Relaxed structures from a DFT study of interstitial As in SiC (P63mc)

They can include metastable forms and reference structures, such as a clean host or a free molecule. Learned potentials proposed many of the starting structures, and made any amorphous part.

A periodic cell (AsC48Si48, charge +1), relaxed in r2SCAN with forces of up to 0.21 eV/Å left:
97
Lattice="0 0 10.0772 9.2335 5.3309 0 0 10.6619 0" pbc="T T T"
Si 4.624 2.709 0.029
Si 6.18 5.378 0.002
Si 1.544 8.016 0.009
Si 3.081 10.685 0.022
Si 7.687 13.363 0.018
C 1.494 2.644 1.815
C 7.605 8.098 1.76
C 9.199 10.714 1.835
C 4.595 2.707 1.911
C 3.096 5.372 1.852
C 6.169 5.375 1.892
C 1.537 8.01 1.892
C 4.602 8.038 1.882
C 0.004 10.655 1.864
C 3.072 10.691 1.905
C 6.124 10.721 1.875
C 7.68 13.363 1.899
Si 1.518 4.449 2.222
Si 9.085 7.128 2.299
Si 3.047 1.802 2.526
Si 4.628 4.485 2.517
Si 7.703 4.48 2.524
Si 3.079 7.134 2.513
Si 6.147 7.163 2.493
Si 1.547 9.781 2.518
Si 4.609 9.81 2.518
Si 7.656 9.839 2.477
Si 6.135 12.486 2.523
Si 9.221 12.475 2.51
C 8.793 7.379 4.028
As 1.502 4.398 4.435
C 4.71 4.491 4.418
C 7.742 4.473 4.417
C 3.134 7.127 4.412
C 6.14 7.178 4.397
C 1.651 9.644 4.402
C 4.628 9.805 4.408
C 7.562 9.957 4.387
C 3.174 12.409 4.438
C 6.151 12.52 4.415
C 9.217 12.515 4.415
C 0.458 1.417 4.8
Si 6.242 5.405 5.035
Si 4.626 8.056 5.035
Si 7.563 8.233 5.007
Si 3.115 10.624 5.043
Si 6.076 10.778 5.043
Si 7.679 13.384 5.044
Si 4.663 2.728 5.056
Si 3.328 5.461 5.146
Si 1.591 7.938 5.051
Si 0.131 10.381 5.099
Si 8.975 10.848 5.14
Si 1.765 2.432 5.382
C 4.637 2.715 6.944
C 6.186 5.379 6.92
C 1.557 8.006 6.934
C 4.631 8.039 6.917
C 7.721 8.053 6.879
C 3.087 10.683 6.932
C 6.14 10.722 6.923
C 7.697 13.363 6.932
C 3.133 5.381 6.991
C 0.03 10.631 6.972
C 9.206 10.723 6.976
C 1.617 2.69 7.144
Si 7.728 6.252 7.526
Si 6.154 8.945 7.536
Si 0.01 3.6 7.563
Si 3.149 3.612 7.644
Si 6.176 3.604 7.572
Si 1.557 6.254 7.574
Si 4.67 6.282 7.588
Si 0.011 8.869 7.594
Si 3.091 8.907 7.569
Si 1.561 11.525 7.63
Si 4.612 11.597 7.575
Si 7.662 11.606 7.592
C 7.716 6.264 9.427
C 6.133 8.948 9.406
C 9.23 8.927 9.434
C 3.108 3.604 9.498
C 6.163 3.6 9.466
C 1.548 6.246 9.453
C 4.651 6.274 9.461
C 0.002 8.887 9.468
C 3.077 8.914 9.46
C 1.547 11.544 9.478
C 4.602 11.6 9.463
C 7.668 11.6 9.46
Si 1.543 2.675 10.024
Si 7.66 8.064 10.002
Si 9.211 10.709 10.036
Si 0.004 0.003 10.064
Si 3.112 5.385 10.061
Si 4.621 8.045 10.074
Si 6.134 10.709 10.072

A periodic cell (AsC48Si48, charge +1, atomic moments summing to 1.1 μB), relaxed in r2SCAN with forces of up to 0.50 eV/Å left:
97
Lattice="0 0 10.0772 9.2335 5.3309 0 0 10.6619 0" pbc="T T T"
Si -0.001 0.016 0.002
Si 4.626 2.709 0.018
Si 6.176 5.376 0.006
Si 1.542 8.017 0.021
Si 3.077 10.685 0.022
Si 7.687 13.363 0.028
C 1.545 2.675 1.792
C 3.106 5.387 1.845
C 7.607 8.093 1.761
C 9.202 10.712 1.835
C 4.611 2.714 1.901
C 6.169 5.376 1.896
C 9.232 5.382 1.891
C 1.534 8.025 1.903
C 4.602 8.044 1.879
C 3.069 10.694 1.906
C 6.125 10.725 1.876
C 7.689 13.375 1.908
Si 1.537 4.471 2.229
Si 9.151 7.219 2.298
Si 3.077 1.806 2.517
Si 4.63 4.489 2.516
Si 7.708 4.495 2.536
Si 3.078 7.147 2.516
Si 6.139 7.162 2.491
Si 1.532 9.804 2.538
Si 4.607 9.812 2.519
Si 7.653 9.836 2.48
Si 6.147 12.492 2.526
Si 9.223 12.477 2.517
C 8.859 7.52 4.032
As 1.509 4.399 4.425
C 4.7 4.485 4.418
C 7.728 4.476 4.434
C 3.113 7.136 4.415
C 6.103 7.153 4.395
C 1.609 9.678 4.427
C 4.623 9.791 4.409
C 7.562 9.917 4.391
C 3.243 12.398 4.419
C 6.176 12.508 4.416
C 9.216 12.499 4.421
C 0.475 1.406 4.765
Si 6.22 5.392 5.042
Si 4.609 8.045 5.035
Si 7.519 8.175 5.012
Si 3.114 10.622 5.04
Si 6.079 10.761 5.037
Si 7.688 13.379 5.05
Si 4.69 2.718 5.05
Si 3.309 5.459 5.135
Si 1.571 7.952 5.056
Si 8.985 10.815 5.133
Si 0.082 10.42 5.17
Si 1.812 2.403 5.297
C 4.642 2.707 6.936
C 6.176 5.37 6.925
C 1.547 8.002 6.942
C 4.622 8.032 6.917
C 7.705 8.031 6.882
C 3.083 10.679 6.929
C 6.139 10.712 6.919
C 7.699 13.354 6.94
C 3.126 5.376 6.982
C 0.017 10.609 7.021
C 9.202 10.711 6.973
C 1.609 2.669 7.08
Si 0.009 3.581 7.539
Si 7.718 6.239 7.544
Si 6.146 8.937 7.538
Si 3.14 3.6 7.614
Si 6.176 3.596 7.575
Si 1.552 6.247 7.572
Si 4.663 6.276 7.587
Si 0.006 8.86 7.624
Si 3.083 8.903 7.57
Si 1.552 11.519 7.624
Si 4.61 11.59 7.572
Si 7.659 11.596 7.593
C 7.707 6.262 9.437
C 6.131 8.948 9.408
C 9.232 8.919 9.422
C 3.109 3.605 9.472
C 6.165 3.598 9.467
C 1.545 6.245 9.455
C 4.651 6.274 9.459
C 0.001 8.887 9.495
C 3.073 8.913 9.461
C 1.546 11.547 9.475
C 4.599 11.598 9.461
C 7.667 11.599 9.461
Si 1.557 2.678 10.007
Si 7.658 8.059 10.001
Si 9.208 10.704 10.033
Si 3.114 5.386 10.051
Si 4.619 8.045 10.073
Si 6.132 10.71 10.072

A periodic cell (AsC48Si48, atomic moments summing to 0.5 μB), relaxed in r2SCAN with forces of up to 0.70 eV/Å left:
97
Lattice="0 0 10.0772 9.2335 5.3309 0 0 10.6619 0" pbc="T T T"
Si 4.626 2.712 0.017
Si 6.174 5.372 0.018
Si 1.543 8.016 0.025
Si 4.617 8.048 0.021
Si 3.074 10.692 0.021
Si 6.135 10.71 0.025
Si 7.688 13.356 0.026
C 1.624 2.718 1.641
C 9.225 5.338 1.82
C 3.121 5.398 1.833
C 7.649 8.053 1.795
C 9.206 10.708 1.834
C 4.616 2.703 1.909
C 6.164 5.37 1.902
C 1.538 8.031 1.914
C 4.62 8.041 1.9
C 3.066 10.698 1.907
C 6.152 10.702 1.908
C 7.69 13.363 1.905
Si 0.03 1.857 2.132
Si 1.553 4.467 2.192
Si 3.045 1.819 2.523
Si 4.628 4.481 2.521
Si 7.705 4.485 2.52
Si 3.087 7.155 2.52
Si 6.167 7.15 2.514
Si 1.517 9.828 2.535
Si 4.609 9.815 2.529
Si 7.692 9.788 2.516
Si 6.152 12.475 2.535
Si 9.225 12.471 2.519
C 0.454 2.043 3.76
As 1.553 4.426 4.41
C 4.685 4.477 4.423
C 7.7 4.452 4.415
C 6.152 7.144 4.413
C 3.11 7.197 4.419
C 1.522 9.804 4.438
C 4.615 9.797 4.415
C 7.633 9.772 4.433
C 3.159 12.406 4.442
C 6.165 12.461 4.423
C 9.201 12.504 4.419
Si 6.209 5.372 5.041
C 9.081 6.99 5.006
Si 4.638 8.059 5.043
Si 6.114 10.693 5.046
Si 7.669 13.369 5.045
Si 4.643 2.687 5.057
Si 3.317 5.503 5.135
Si 1.537 8.025 5.05
Si 3.096 10.656 5.051
Si 9.007 10.806 5.133
Si 1.556 2.358 5.179
Si 7.612 8.019 5.183
Si 9.201 15.89 5.193
C 4.642 2.7 6.932
C 6.171 5.366 6.93
C 1.54 8.016 6.934
C 4.617 8.038 6.932
C 3.083 10.678 6.936
C 6.137 10.703 6.933
C 7.689 13.348 6.936
C 1.591 2.678 7.04
C 3.125 5.393 6.973
C 7.638 8.056 7.036
C 9.203 10.711 6.973
C 9.227 15.938 7.05
Si 3.131 3.598 7.558
Si 6.168 3.592 7.574
Si 7.698 6.242 7.586
Si 1.548 6.253 7.561
Si 4.661 6.278 7.589
Si 3.076 8.909 7.573
Si 6.119 8.949 7.599
Si 9.232 8.91 7.554
Si 1.545 11.534 7.594
Si 4.607 11.59 7.572
Si 7.657 11.591 7.591
Si 9.23 14.189 7.613
C 0.002 3.598 9.425
C 3.143 3.624 9.412
C 1.549 11.549 9.448
C 6.169 3.597 9.469
C 1.548 6.247 9.452
C 4.66 6.284 9.461
C 7.7 6.254 9.461
C 0.002 8.867 9.479
C 3.073 8.913 9.469
C 6.121 8.955 9.462
C 4.606 11.597 9.47
C 7.664 11.594 9.463
Si 1.597 2.705 9.918
Si 3.124 5.388 10.036
Si 7.665 8.056 10.017
Si 0.002 10.655 10.038
Si 9.208 10.705 10.035

A periodic cell (AsC48Si48, charge +2, atomic moments summing to 0.5 μB), relaxed in r2SCAN with forces of up to 0.44 eV/Å left:
97
Lattice="0 0 10.0772 9.2335 5.3309 0 0 10.6619 0" pbc="T T T"
Si 6.17 5.371 0.018
Si 1.547 8.02 0.024
Si 4.619 8.043 0.021
Si 3.083 10.686 0.013
Si 6.14 10.713 0.022
Si 7.688 13.363 0.027
C 1.634 2.723 1.667
C 0.012 0.032 1.849
C 3.129 5.399 1.825
C 7.681 8.062 1.831
C 9.209 10.718 1.833
C 4.631 2.713 1.891
C 6.175 5.378 1.904
C 1.546 8.034 1.914
C 4.632 8.041 1.901
C 3.08 10.693 1.899
C 6.154 10.712 1.904
C 7.7 13.377 1.908
Si 0.06 1.882 2.106
Si 1.562 4.491 2.163
Si 3.095 1.811 2.481
Si 4.639 4.487 2.51
Si 7.709 4.494 2.526
Si 3.095 7.156 2.513
Si 6.17 7.151 2.518
Si 1.539 9.819 2.531
Si 4.621 9.812 2.525
Si 7.687 9.814 2.507
Si 6.163 12.485 2.526
Si 9.231 12.482 2.516
C 0.4 1.855 3.818
As 1.527 4.438 4.373
C 4.686 4.476 4.414
C 7.705 4.474 4.431
C 6.133 7.138 4.422
C 3.099 7.174 4.415
C 1.532 9.798 4.441
C 4.616 9.793 4.415
C 7.625 9.789 4.429
C 3.17 12.398 4.409
C 6.166 12.47 4.417
C 9.202 12.505 4.421
C 9.003 6.989 4.945
Si 4.66 2.697 5.049
Si 6.197 5.369 5.056
Si 3.323 5.49 5.132
Si 1.54 8.009 5.059
Si 4.618 8.054 5.052
Si 3.105 10.639 5.053
Si 6.104 10.707 5.053
Si 8.987 10.82 5.148
Si 7.671 13.371 5.056
Si 1.68 2.407 5.192
Si 7.519 8.078 5.191
Si 9.225 15.827 5.219
C 4.629 2.697 6.921
C 6.166 5.366 6.937
C 1.536 8.015 6.939
C 4.613 8.036 6.936
C 3.08 10.677 6.934
C 6.134 10.702 6.937
C 7.685 13.353 6.942
C 1.54 2.651 7.003
C 3.112 5.384 6.963
C 7.635 8.051 7.025
C 9.196 10.711 6.978
C 9.225 15.945 7.049
Si 3.123 3.596 7.545
Si 6.161 3.592 7.576
Si 7.686 6.24 7.603
Si 1.543 6.256 7.566
Si 4.653 6.276 7.592
Si 3.075 8.903 7.579
Si 6.111 8.95 7.61
Si 9.203 8.923 7.565
Si 1.546 11.512 7.607
Si 4.606 11.588 7.574
Si 7.65 11.597 7.599
Si 9.227 14.185 7.624
C 0.004 3.595 9.429
C 3.127 3.614 9.396
C 6.167 3.599 9.466
C 1.547 6.252 9.451
C 4.655 6.279 9.459
C 7.702 6.257 9.472
C 0.003 8.88 9.489
C 3.078 8.912 9.47
C 6.13 8.95 9.473
C 1.552 11.555 9.451
C 4.609 11.594 9.465
C 7.667 11.598 9.466
Si 1.596 2.705 9.927
Si 0.005 0.002 10.044
Si 3.12 5.388 10.024
Si 7.669 8.056 10.028
Si 9.21 10.713 10.032
Si 4.629 2.71 10.075

A periodic cell (AsC92Si92, charge +2, atomic moments summing to 0.5 μB), relaxed in r2SCAN with forces of up to 0.24 eV/Å left:
185
Lattice="1.5389 7.9964 10.0772 10.7724 7.9964 0 -9.2335 10.6619 0" pbc="T T T"
Si 6.156 5.34 0.009
Si -4.612 7.99 0.002
Si -1.551 7.983 0.007
Si 1.545 7.977 0.009
Si -0.006 10.64 0.025
Si 3.083 10.648 0.015
Si -3.084 10.656 0.009
Si -1.542 13.325 0.015
Si 1.539 13.319 0.015
Si 4.617 13.321 0
Si 0.001 15.992 0.003
Si 3.082 15.992 0
C 1.632 2.679 1.645
C -0.029 5.34 1.811
C 3.129 5.354 1.806
C 9.217 10.682 1.806
C 1.548 18.655 1.819
C -4.619 7.991 1.885
C -1.55 7.987 1.89
C 1.545 7.981 1.897
C 4.634 7.999 1.88
C 7.709 8.004 1.889
C -6.159 10.658 1.88
C -3.084 10.659 1.891
C -0.003 10.651 1.901
C 3.082 10.653 1.894
C 6.165 10.664 1.877
C -4.607 13.33 1.884
C -1.532 13.329 1.894
C 1.539 13.325 1.892
C 4.611 13.327 1.883
C 7.689 13.325 1.875
C -3.063 16.001 1.89
C 0.012 16.004 1.888
C 3.075 16.001 1.888
Si 1.56 4.448 2.144
Si 10.834 9.839 2.095
Si -1.551 4.437 2.486
Si -3.086 7.101 2.514
Si -0.01 7.105 2.498
Si 3.099 7.112 2.497
Si 6.17 7.113 2.515
Si -4.617 9.764 2.513
Si -1.547 9.768 2.517
Si 1.54 9.764 2.518
Si 4.626 9.775 2.509
Si 7.704 9.777 2.5
Si -6.141 12.432 2.473
Si -3.069 12.436 2.515
Si 0.003 12.432 2.519
Si 3.076 12.434 2.514
Si 6.148 12.439 2.506
Si -4.594 15.107 2.499
Si -1.524 15.107 2.515
Si 1.544 15.103 2.517
Si 4.613 15.104 2.512
Si 0.014 17.782 2.511
Si 3.073 17.781 2.514
C 1.942 20.473 3.819
As 1.524 4.399 4.363
C -0.04 7.133 4.402
C 3.113 7.138 4.401
C -4.604 9.74 4.405
C -1.552 9.78 4.406
C 1.533 9.76 4.404
C 4.613 9.781 4.4
C 7.66 9.764 4.403
C -6.056 12.358 4.403
C -3.06 12.431 4.406
C 0.004 12.43 4.407
C 3.068 12.432 4.403
C 6.124 12.437 4.4
C 9.155 12.411 4.413
C -4.544 15.1 4.405
C -1.513 15.092 4.407
C 1.546 15.098 4.41
C 4.613 15.101 4.404
C 7.686 15.092 4.409
C -3.062 17.767 4.409
C -0.001 17.75 4.422
C 3.069 17.765 4.431
C 1.281 20.272 4.924
Si -1.572 8.024 5.032
Si 1.535 7.989 5.024
Si 4.649 8.024 5.027
Si -3.082 10.658 5.031
Si -0.006 10.655 5.021
Si 3.068 10.657 5.018
Si 6.127 10.668 5.025
Si -4.565 13.32 5.045
Si -1.526 13.316 5.027
Si 1.536 13.32 5.024
Si 4.596 13.327 5.02
Si 7.629 13.329 5.038
Si -3.02 15.992 5.037
Si 0.008 15.963 5.042
Si 3.082 15.968 5.044
Si 6.153 15.976 5.034
Si 4.653 18.592 5.048
Si -1.539 18.651 5.046
Si -0.256 5.448 5.136
Si -5.909 16.112 5.126
Si 9.04 10.705 5.186
Si 1.519 18.45 5.218
Si 3.227 21.027 5.19
C 1.534 7.982 6.901
C -3.088 10.657 6.915
C -0.01 10.654 6.902
C 3.077 10.654 6.899
C 6.159 10.658 6.908
C -4.615 13.321 6.927
C -1.546 13.32 6.908
C 1.533 13.324 6.907
C 4.615 13.331 6.9
C 7.682 13.326 6.928
C -3.067 15.989 6.926
C 0 15.978 6.929
C 3.076 15.979 6.933
C 6.153 15.992 6.918
C 9.221 15.99 6.919
C 4.614 18.64 6.936
C -4.602 18.652 6.91
C -1.536 18.653 6.932
C 10.735 13.33 6.971
C -6.127 15.996 6.964
C -0.056 21.336 7.027
C 3.068 21.266 7.007
C 1.53 18.578 7.055
Si -0.008 8.88 7.529
Si 3.083 8.869 7.509
Si -1.551 11.547 7.53
Si 1.53 11.546 7.508
Si 4.627 11.555 7.502
Si -0.013 14.203 7.538
Si 3.077 14.202 7.538
Si 6.151 14.223 7.541
Si -7.696 16.879 7.547
Si 7.654 11.569 7.609
Si -3.072 14.212 7.557
Si 9.2 14.23 7.594
Si 1.535 16.814 7.626
Si -4.586 16.89 7.586
Si -1.532 16.873 7.565
Si 4.617 16.861 7.567
Si 7.688 16.883 7.553
Si -3.076 19.549 7.555
Si -0.017 19.526 7.612
Si 3.078 19.48 7.637
Si 6.155 19.536 7.562
Si 1.508 22.205 7.592
Si 4.638 22.203 7.582
C 3.086 8.862 9.387
C 1.538 11.549 9.391
C -1.556 11.557 9.416
C 4.658 11.568 9.37
C -3.084 14.214 9.447
C -0.022 14.216 9.423
C 3.081 14.207 9.431
C 6.178 14.232 9.424
C 7.699 16.885 9.446
C 10.772 16.878 9.421
C -3.076 19.549 9.45
C 3.079 24.859 9.43
C 9.231 14.221 9.47
C 1.537 16.848 9.497
C -4.607 16.88 9.463
C -1.539 16.879 9.456
C 4.617 16.872 9.459
C -0.003 19.539 9.486
C 3.077 19.526 9.498
C 6.15 19.542 9.452
C -1.544 22.223 9.483
C 1.54 22.207 9.469
C 4.615 22.208 9.461
Si 3.127 10.663 9.894
Si 1.542 7.977 10.003
Si -0.022 10.675 9.993
Si 1.513 13.333 10.002
Si 4.653 13.342 10.001
Si -1.549 13.325 10.06
Si 6.165 15.997 10.069
Si 9.235 15.999 10.073
Si -4.614 18.656 10.064
Si 7.693 18.659 10.065
Si -3.076 21.327 10.068

A periodic cell (AsC48Si48, charge -1), relaxed in r2SCAN with forces of up to 0.40 eV/Å left:
97
Lattice="0 0 10.0772 9.2335 5.3309 0 0 10.6619 0" pbc="T T T"
Si 4.615 2.711 0.023
Si 6.172 5.381 0.016
Si 9.221 5.356 0.013
Si 1.532 8.024 0.025
Si 4.613 8.046 0.013
Si 3.063 10.691 0.03
Si 6.129 10.708 0.015
Si 7.689 13.369 0.027
C 1.552 2.671 1.795
C 3.1 5.382 1.845
C 7.627 8.07 1.778
C 9.199 10.707 1.841
C 4.612 2.71 1.901
C 6.162 5.377 1.901
C 9.215 5.378 1.876
C 1.531 8.03 1.904
C 4.603 8.041 1.892
C 3.065 10.693 1.911
C 6.133 10.717 1.893
C 7.691 13.373 1.906
Si 1.528 4.455 2.249
Si 3.062 1.799 2.549
Si 4.628 4.484 2.521
Si 7.71 4.504 2.532
Si 3.073 7.145 2.519
Si 6.16 7.166 2.514
Si 9.196 7.207 2.475
Si 4.604 9.813 2.53
Si 7.671 9.797 2.51
Si 6.15 12.49 2.531
Si 9.227 12.474 2.52
Si 1.515 9.834 2.568
C 8.887 7.67 4.138
C 0.658 1.312 4.343
As 1.516 4.361 4.44
C 4.711 4.485 4.424
C 7.741 4.492 4.428
C 3.115 7.125 4.416
C 6.08 7.164 4.415
C 1.641 9.629 4.442
C 4.625 9.791 4.418
C 7.539 9.922 4.411
C 3.334 12.393 4.429
C 6.206 12.523 4.421
C 9.225 12.492 4.425
Si 6.229 5.403 5.035
Si 4.598 8.048 5.038
Si 7.522 8.159 5.042
Si 3.114 10.625 5.044
Si 6.075 10.773 5.041
Si 7.711 13.397 5.045
Si 3.301 5.449 5.125
Si 1.579 7.933 5.061
Si 0.128 10.494 5.091
Si 8.985 10.796 5.122
Si 4.72 13.383 5.057
Si 1.793 2.317 5.189
C 4.64 2.711 6.944
C 6.168 5.372 6.926
C 1.54 8 6.948
C 4.606 8.035 6.927
C 7.663 8.041 6.923
C 3.08 10.679 6.94
C 6.129 10.719 6.929
C 7.695 13.362 6.938
C 1.574 2.654 7.007
C 3.118 5.377 6.981
C 0.004 10.647 6.965
C 9.192 10.708 6.971
Si 7.705 6.253 7.543
Si 9.226 8.9 7.525
Si 3.109 3.587 7.583
Si 6.169 3.602 7.578
Si 1.54 6.245 7.573
Si 4.652 6.274 7.588
Si 0 8.888 7.594
Si 3.074 8.907 7.576
Si 6.13 8.942 7.558
Si 1.537 11.533 7.596
Si 4.602 11.593 7.579
Si 7.656 11.598 7.592
C 7.698 6.263 9.433
C 9.226 8.918 9.417
C 6.121 8.95 9.426
C 1.534 0.889 9.46
C 3.093 3.596 9.452
C 6.161 3.602 9.47
C 1.537 6.246 9.457
C 4.643 6.274 9.462
C 3.067 8.914 9.468
C 4.595 11.598 9.47
C 7.663 11.601 9.464
C 9.231 14.232 9.474
Si 1.543 2.675 10.027
Si 7.659 8.053 10.028
Si 9.202 10.697 10.043
Si 3.103 5.378 10.052

A periodic cell (AsC92Si92, charge -1), relaxed in r2SCAN with forces of up to 0.20 eV/Å left:
185
Lattice="1.5389 7.9964 10.0772 10.7724 7.9964 0 -9.2335 10.6619 0" pbc="T T T"
Si 6.157 5.324 0.004
Si -4.611 7.989 0.003
Si -1.544 7.978 -0.001
Si 1.541 7.968 0.005
Si 7.699 7.997 0.003
Si -0.003 10.639 0.002
Si 3.079 10.642 0.004
Si -6.157 10.655 0.009
Si -4.616 13.32 0
Si 3.082 15.987 0.005
C 1.566 2.622 1.786
C -0.032 5.328 1.831
C 3.11 5.332 1.836
C 9.173 10.679 1.775
C -4.619 7.987 1.884
C -1.547 7.982 1.885
C 1.542 7.974 1.895
C 4.626 7.988 1.884
C 7.7 7.994 1.889
C -6.158 10.649 1.894
C -0.002 10.645 1.887
C 3.075 10.645 1.886
C -3.077 10.653 1.882
C 6.143 10.657 1.873
C -4.608 13.317 1.887
C -1.527 13.319 1.877
C 1.542 13.316 1.877
C 4.612 13.316 1.878
C 7.679 13.326 1.87
C -3.066 15.988 1.887
C 0.011 15.987 1.882
C 3.08 15.99 1.883
C 1.526 18.66 1.863
Si 1.536 4.407 2.231
Si -1.559 4.413 2.5
Si -3.09 7.096 2.513
Si -0.01 7.089 2.506
Si 3.093 7.096 2.508
Si 6.172 7.105 2.516
Si -4.619 9.761 2.515
Si -1.543 9.762 2.512
Si 1.537 9.757 2.514
Si 4.618 9.768 2.512
Si 7.701 9.782 2.502
Si 10.755 9.828 2.478
Si -6.157 12.413 2.537
Si -3.065 12.433 2.512
Si 0.008 12.427 2.508
Si 3.076 12.426 2.509
Si 6.148 12.429 2.508
Si -4.597 15.09 2.509
Si -1.52 15.098 2.509
Si 1.551 15.097 2.511
Si 4.613 15.091 2.513
Si 0.02 17.779 2.515
Si 3.064 17.783 2.551
C 1.209 20.998 4.136
C 2.163 19.92 4.341
As 1.524 4.328 4.43
C -0.028 7.133 4.405
C 3.123 7.146 4.407
C -4.575 9.732 4.404
C -1.536 9.774 4.402
C 1.533 9.753 4.404
C 4.597 9.779 4.403
C 7.615 9.775 4.406
C -5.907 12.347 4.417
C -2.998 12.427 4.403
C 0.025 12.418 4.4
C 3.069 12.417 4.403
C 6.119 12.42 4.404
C 9.06 12.546 4.402
C 4.649 15.034 4.407
C -4.526 15.099 4.412
C -1.496 15.09 4.404
C 1.559 15.073 4.409
C 7.672 15.129 4.407
C 3.192 17.588 4.432
C 0.029 17.749 4.415
C -3.047 17.769 4.409
Si -1.565 8.017 5.029
Si 1.542 7.981 5.028
Si 4.656 8.021 5.029
Si 0.002 10.647 5.023
Si 3.065 10.645 5.025
Si -3.064 10.653 5.023
Si 6.116 10.654 5.032
Si 9.057 10.787 5.042
Si -4.5 13.315 5.045
Si -1.494 13.316 5.023
Si 1.545 13.307 5.026
Si 4.607 13.287 5.03
Si 7.59 13.379 5.038
Si 3.13 15.889 5.048
Si -3.011 15.994 5.033
Si 0.027 15.977 5.03
Si 6.152 15.98 5.031
Si 4.674 18.575 5.037
Si -1.506 18.671 5.03
Si -0.262 5.43 5.116
Si -5.923 16.104 5.121
Si 1.657 18.432 5.085
Si 3.315 20.922 5.179
C 1.539 7.978 6.907
C -0.005 10.647 6.906
C 3.076 10.643 6.91
C -3.08 10.65 6.909
C 6.151 10.654 6.921
C -4.588 13.322 6.931
C -1.529 13.319 6.906
C 1.54 13.309 6.914
C 4.613 13.307 6.92
C 7.673 13.327 6.931
C -3.056 15.989 6.926
C 0.01 15.972 6.922
C 3.086 15.95 6.941
C 6.153 15.979 6.922
C 9.224 15.984 6.918
C -1.53 18.649 6.921
C 4.628 18.628 6.934
C -4.6 18.651 6.918
C -0.021 21.317 6.926
C 10.735 13.331 6.963
C -6.113 16 6.973
C 1.546 18.596 6.967
C 3.111 21.269 7
Si -0.004 8.871 7.541
Si 3.082 8.863 7.537
Si -1.547 11.545 7.53
Si 1.535 11.532 7.535
Si 4.617 11.533 7.542
Si 0 14.2 7.542
Si 0.008 19.528 7.54
Si 1.536 22.184 7.531
Si 7.682 11.545 7.566
Si -3.059 14.212 7.557
Si 3.078 14.186 7.558
Si 6.146 14.208 7.555
Si 9.203 14.218 7.589
Si 1.545 16.836 7.583
Si -7.694 16.872 7.554
Si -4.582 16.887 7.588
Si -1.52 16.873 7.554
Si 4.618 16.854 7.562
Si 7.689 16.875 7.552
Si -3.067 19.543 7.553
Si 3.082 19.49 7.594
Si 6.16 19.533 7.553
Si 4.644 22.199 7.576
C 3.077 8.851 9.417
C 1.533 11.533 9.415
C 4.623 11.537 9.425
C -1.564 11.555 9.403
C -3.079 14.214 9.446
C -0.015 14.207 9.428
C 3.076 14.191 9.447
C 6.164 14.213 9.438
C -1.533 16.874 9.449
C 7.694 16.876 9.446
C 10.768 16.871 9.424
C 0.006 19.536 9.444
C 6.148 19.537 9.446
C 1.541 22.199 9.435
C 3.08 24.861 9.439
C 9.227 14.214 9.468
C 1.542 16.849 9.471
C -4.602 16.879 9.467
C 4.616 16.86 9.458
C -3.076 19.54 9.45
C 3.079 19.516 9.475
C -1.54 22.208 9.456
C 4.625 22.204 9.458
Si 3.083 10.625 10.015
Si -0.032 10.664 10.022
Si 1.513 13.312 10.032
Si 4.637 13.318 10.038
Si -1.551 13.317 10.064
Si 6.162 15.984 10.075
Si -1.536 18.652 10.072
Si 7.691 18.656 10.065
Si 0.005 21.314 10.066
Si 3.08 21.309 10.067
Si 6.158 21.314 10.073
Si 1.544 23.977 10.072
Si 3.069 26.64 10.07

A periodic cell (AsC48Si48, charge +3), relaxed in r2SCAN with forces of up to 0.86 eV/Å left:
97
Lattice="0 0 10.0772 9.2335 5.3309 0 0 10.6619 0" pbc="T T T"
Si 4.625 2.705 0.009
Si 6.168 5.37 0.002
Si 1.545 8.019 0.013
Si 3.084 10.682 0.013
Si 7.682 13.363 0.021
C 1.553 2.681 1.797
C 3.111 5.389 1.838
C 7.637 8.077 1.804
C 9.203 10.716 1.83
C 4.613 2.713 1.895
C 6.169 5.374 1.892
C 9.23 5.379 1.899
C 1.536 8.025 1.898
C 4.611 8.042 1.881
C 3.072 10.691 1.898
C 6.131 10.719 1.877
C 7.689 13.372 1.901
Si 1.542 4.487 2.204
Si 9.187 7.2 2.229
Si 3.091 1.801 2.491
Si 4.63 4.488 2.507
Si 7.696 4.481 2.525
Si 3.084 7.148 2.505
Si 6.139 7.152 2.483
Si 1.543 9.796 2.516
Si 4.613 9.81 2.512
Si 7.659 9.847 2.476
Si 6.148 12.487 2.516
Si 9.223 12.48 2.508
C 8.95 7.51 4.106
As 1.509 4.417 4.407
C 4.694 4.485 4.412
C 7.717 4.467 4.428
C 3.121 7.148 4.408
C 6.155 7.143 4.391
C 1.596 9.714 4.413
C 4.624 9.789 4.405
C 7.585 9.899 4.394
C 3.201 12.389 4.401
C 6.162 12.491 4.409
C 9.213 12.506 4.416
C 0.435 1.394 4.815
Si 4.683 2.72 5.048
Si 4.621 8.051 5.04
Si 3.119 10.618 5.047
Si 6.077 10.751 5.044
Si 7.672 13.363 5.05
Si 6.216 5.377 5.052
Si 3.321 5.47 5.142
Si 1.568 7.958 5.054
Si 7.487 8.206 5.078
Si 8.986 10.834 5.15
Si 0.054 10.335 5.193
Si 1.848 2.465 5.31
C 4.628 2.704 6.928
C 6.169 5.369 6.926
C 1.544 8.014 6.934
C 4.626 8.031 6.918
C 7.7 8.035 6.908
C 3.081 10.681 6.926
C 6.14 10.709 6.922
C 7.691 13.356 6.935
C 3.117 5.379 6.978
C 0.007 10.633 7.012
C 9.201 10.716 6.978
C 1.577 2.663 7.071
Si 3.138 3.607 7.61
Si 6.167 3.595 7.575
Si 7.696 6.24 7.56
Si 1.548 6.256 7.573
Si 4.658 6.276 7.59
Si 3.085 8.903 7.571
Si 6.137 8.942 7.56
Si 9.226 8.93 7.56
Si 1.557 11.515 7.628
Si 4.61 11.588 7.573
Si 7.655 11.599 7.597
Si 9.231 14.186 7.622
C 7.705 6.261 9.445
C 6.14 8.943 9.429
C 9.232 8.921 9.432
C 3.1 3.601 9.465
C 6.16 3.597 9.462
C 1.544 6.25 9.452
C 4.649 6.273 9.456
C -0.001 8.895 9.491
C 3.078 8.912 9.459
C 1.545 11.547 9.473
C 4.603 11.595 9.459
C 7.666 11.601 9.46
Si 1.556 2.679 9.995
Si 3.111 5.389 10.042
Si 7.666 8.053 10.011
Si 9.207 10.714 10.029
Si 9.23 5.347 10.069
Si 4.62 8.041 10.074
Si 6.136 10.71 10.073
